DFT results

| Compound | Space group | Case | Theory | Remark | Result |
|---|---|---|---|---|---|
| LaPtP | P6₃/mmc | - | r2SCAN meta-GGA | - | computed energy gap 0.00 eV |
| CoZn₂In | P2₁ | - | r2SCAN meta-GGA | the magnetic order is undecided | magnetic moment per atom 0.39 μ_B/atom |
| BaHf₁₅O₃₁ | P1 | - | r2SCAN meta-GGA | - | bulk modulus B0 184 GPa |
| SnVO₃F | P2₁ | - | r2SCAN+rVV10 | - | formation energy per atom -2.46 eV atom⁻¹ |
| Zn3Fe2SiS8 | P-4 | - | r2SCAN meta-GGA | - | largest local moment 3.43 Bohr magnetons; magnetisation μ0M 0.00 T; energy of the lowest non-ferromagnetic order relative to the ferromagnetic state -477 meV per magnetic atom |
| ScInSe₃ | F222 | - | r2SCAN+rVV10 | - | computed minimum vertical gap between the valence and conduction bands 0.55 eV |
| MnFe₂IrB₂ | I4₁md | (1 1 2)-oriented surface | r2SCAN meta-GGA | - | specific surface energy 2.16 J m⁻² |
| Zn₃InSi | P1̄ | - | r2SCAN meta-GGA | - | average volume per atom 18.8 A^3/atom |
| Mn₄NiCu₄ | I4/mmm | - | r2SCAN meta-GGA | - | magnetic moment per atom 0.00 μ_B/atom |
| Mg3B2I12 | P-3 | (0001) surface | r2SCAN meta-GGA | - | specific surface energy 0.02 J m⁻² |
| LaLuGa2O6 | C2/c | - | r2SCAN meta-GGA | - | D_calc 6.68 g/cm3; E_coh per atom 6.08 eV atom⁻¹ |
| MgB₂₆ | P4̄n2 | - | SCAN | - | average volume per atom 7.4 A^3/atom |